DFT (PBE) predicts that TaGe (space group I41md) has a D(E) averaged from about 0.2 eV below to about 0.2 eV above EF of 0.856 states/eV per atom and a mean Fermi speed of 2.365 10⁵ m/s.
WC gives CdAg (space group Pm3̄m, #221) a D(E) averaged from about 0.2 eV below to about 0.2 eV above EF of 0.251 states/eV per atom and a mean Fermi speed of 15.54 10⁵ m/s.
BLYP gives Ca₃Ga (space group Fm3̄m, #225) (pressurized to 6 GPa) a D(E) averaged from about 0.2 eV below to about 0.2 eV above EF of 0.740 states/eV per atom and a mean Fermi speed of 3.339 10⁵ m/s.
AM05 predicts that ScTaB₂ (space group Pmn2₁, #31) (uniaxially strained by -1.5% along [010]) has a D(E) averaged from about 0.2 eV below to about 0.2 eV above EF of 0.510 states/eV per atom.
DFT (PBE) predicts that bcc Cr has a D(E) averaged from about 0.2 eV below to about 0.2 eV above EF of 0.705 states/eV per atom, a mean Fermi speed of 5.186 10⁵ m/s, a Hill-averaged shear modulus GH of 126.6 GPa, an isotropic Young's modulus in the Voigt–Reuss–Hill (VRH) scheme of 326.6 GPa, a stiffness matrix element C11 of 491.2 GPa and a stiffness matrix element C12 of 144.2 GPa. When it is measured, the shear modulus is 115 GPa (293 K, isotropic aggregate), the Young's modulus is 290 GPa (wire), the C11 is 350 GPa (bcc) and the C12 is 68 GPa (bcc, single crystal, 300 K, adiabatic).
rVV10 predicts that Zr₃CN₂ (space group P3̄m1, #164) has a D(E) averaged from about 0.2 eV below to about 0.2 eV above EF of 0.314 states/eV per atom.
LAK gives TaWMo (space group Fmm2, #42) ([100] axis strained by +3%, remaining dimensions unchanged) a D(E) averaged from about 0.2 eV below to about 0.2 eV above EF of 0.508 states/eV per atom and a mean Fermi speed of 6.639 10⁵ m/s.
PW91 gives BaPdZnAs₂ (space group C2/m, #12) (under biaxial strain of +2.4% in the (001) plane) a D(E) averaged from about 0.2 eV below to about 0.2 eV above EF of 0.485 states/eV per atom.
r2SCAN meta-GGA predicts that ordered Hf₀.₈Ti₀.₂C (space group Immm, #71) (+1.6% (100) biaxial strain, out-of-plane dimension fixed) has a D(E) averaged from about 0.2 eV below to about 0.2 eV above EF of 0.124 states/eV per atom, a strain energy Es of 11.60 meV atom⁻¹ and an avg. in-plane stress (+ = tension) of 9.471 GPa.
DFT (PBE) predicts that MnCoNi₆ (space group C2/m, #12) (under biaxial strain of +1% in the (001) plane) has a D(E) averaged from about 0.2 eV below to about 0.2 eV above EF of 1.310 states/eV per atom, a spin polarization around the Fermi energy of -65.46 %, a largest on-site spin moment of 3.296 Bohr magnetons, a strain energy Es of 1.957 meV atom⁻¹ and an avg. in-plane stress (+ = tension) of 2.775 GPa.
TPSS gives TiTaC₂ (space group R3m, #160) a D(E) averaged from about 0.2 eV below to about 0.2 eV above EF of 0.348 states/eV per atom and a mean Fermi speed of 5.016 10⁵ m/s.
LAK predicts that HgPbO₃ (space group R32, #155) (+2% (0001) biaxial strain, out-of-plane dimension fixed) (remark: doubtful) has a D(E) averaged from about 0.2 eV below to about 0.2 eV above EF of 0.086 states/eV per atom.
DFT (PBE) predicts that L12 TaCo3 (space group Pm-3m) (+3% biaxial strain in the (111) plane, other dimensions held) has a D(E) averaged from about 0.2 eV below to about 0.2 eV above EF of 1.010 states/eV per atom and a mean Fermi speed of 2.416 10⁵ m/s.
PBE+D3(BJ) predicts that CdSbSnI (space group Pmmn, #59) (pressurized to 2 GPa) has a D(E) averaged from about 0.2 eV below to about 0.2 eV above EF of 0.365 states/eV per atom.
DFT (PBE) predicts that InGaNSb (space group R3m) (+0.8% biaxial strain in the (0001) plane) has a D(E) averaged from about 0.2 eV below to about 0.2 eV above EF of 0.219 states/eV per atom.
DFT (PBEsol) gives PtNiAl₃ (space group P3m1, #156) (-1.5% (112̄0) biaxial strain, out-of-plane dimension fixed) a D(E) averaged from about 0.2 eV below to about 0.2 eV above EF of 0.205 states/eV per atom, a strain energy Es of 7.993 meV atom⁻¹ and an avg. in-plane stress (+ = tension) of -6.001 GPa.
DFT (PBEsol) gives CrCuTe₂ (space group P4/mmm, #123) (remark: doubtful) a D(E) averaged from about 0.2 eV below to about 0.2 eV above EF of 0.538 states/eV per atom and a mean Fermi speed of 6.299 10⁵ m/s.
DFT (PBE) predicts that CoFe (space group R3̄m, #166) has a D(E) averaged from about 0.2 eV below to about 0.2 eV above EF of 1.291 states/eV per atom, a mean Fermi speed of 2.754 10⁵ m/s, a spin polarization around the Fermi energy of -24.86 % and a largest on-site spin moment of 2.319 Bohr magnetons. Experiment gives CoFe (CuZn type, Pm-3m) an ordered moment of 3 μB (for Fe, ordered state).
DFT-LDA predicts that diamond-cubic Ge (space group Fd3̄m, #227) (remark: doubtful) has a D(E) averaged from about 0.2 eV below to about 0.2 eV above EF of 0.019 states/eV per atom.
vdW-DF-C09 predicts that LiMg2Zn (space group Fm-3m) (on the lattice of LiMg2Hg) has a D(E) averaged from about 0.2 eV below to about 0.2 eV above EF of 0.252 states/eV per atom, a mean Fermi speed of 11.23 10⁵ m/s, a Hill-averaged shear modulus GH of 32.50 GPa, an isotropic Young's modulus in the Voigt–Reuss–Hill (VRH) scheme of 75.32 GPa, a stiffness matrix element C11 of 59.63 GPa and a stiffness matrix element C12 of 25.34 GPa.
DFT (PBEsol) predicts that ordered Hf₀.₅Zr₀.₅N (space group P4/mmm, #123) (+2.4% (001) biaxial strain, out-of-plane dimension fixed) has a D(E) averaged from about 0.2 eV below to about 0.2 eV above EF of 0.325 states/eV per atom, a mean Fermi speed of 9.737 10⁵ m/s, a strain energy Es of 25.98 meV atom⁻¹ and an avg. in-plane stress (+ = tension) of 14.62 GPa.
LDA (VWN) predicts that Ca₂N (space group R3̄m, #166) has a D(E) averaged from about 0.2 eV below to about 0.2 eV above EF of 0.320 states/eV per atom and a mean Fermi speed of 4.339 10⁵ m/s.
r2SCAN meta-GGA predicts that Ce₂NAs (space group P3m1, #156) (lattice fixed to that of Y₂NAs) has a D(E) averaged from about 0.2 eV below to about 0.2 eV above EF of 0.818 states/eV per atom, a mean Fermi speed of 0.648 10⁵ m/s, a spin polarization around the Fermi energy of 99.50 % and a largest on-site spin moment of 0.885 Bohr magnetons.
TPSS predicts that InAlB₂Sb₄ (space group Cm, #8) (-3% (001) biaxial strain, out-of-plane dimension fixed) has a D(E) averaged from about 0.2 eV below to about 0.2 eV above EF of 0.142 states/eV per atom.
DFT (PBE) predicts that ScGa2AlO6 (space group P4/mmm) (at 9 GPa) has a D(E) averaged from about 0.2 eV below to about 0.2 eV above EF of 0.562 states/eV per atom.
DFT (PBEsol) gives TlCu₄Se₃ (space group P4/mmm, #123) (uniaxially strained by -1% along [001]) a D(E) averaged from about 0.2 eV below to about 0.2 eV above EF of 0.345 states/eV per atom, a strain energy Es of 0.211 meV atom⁻¹ and an applied uniaxial stress (σ > 0 for tension) of -0.375 GPa.
DFT (PBE) gives ordered Ta₀.₂Nb₀.₈N (space group R3̄m, #166) a D(E) averaged from about 0.2 eV below to about 0.2 eV above EF of 0.477 states/eV per atom.
r2SCAN meta-GGA gives ordered Ta₀.₅Nb₀.₅C (space group P3m1, #156) (lattice fixed to that of TaNbN₂) a D(E) averaged from about 0.2 eV below to about 0.2 eV above EF of 0.627 states/eV per atom and a mean Fermi speed of 4.290 10⁵ m/s.
TPSS predicts that BiTaTe₄ (space group P6̄m2, #187) (uniaxially strained by -2.25% along [112̄0]) has a D(E) averaged from about 0.2 eV below to about 0.2 eV above EF of 0.847 states/eV per atom.
r2SCAN meta-GGA gives an ultrathin sheet of VSe₂ (lattice fixed to that of VS₂) a D(E) averaged from about 0.2 eV below to about 0.2 eV above EF of 0.777 states/eV per atom.
DFT (PBE) gives an ultrathin sheet of VAsBr (+2% in-plane biaxial strain) a D(E) averaged from about 0.2 eV below to about 0.2 eV above EF of 0.710 states/eV per atom, a spin polarization around the Fermi energy of -33.82 %, a strain energy Es of 7.841 meV atom⁻¹ and an avg. in-plane σ2D (tension > 0) of 1.549 N/m.
DFT (PBE) predicts that IrAg₃ (space group Pnnm, #58) has a D(E) averaged from about 0.2 eV below to about 0.2 eV above EF of 0.564 states/eV per atom, a spin polarization around the Fermi energy of 8.39 % and a largest on-site spin moment of 0.520 Bohr magnetons.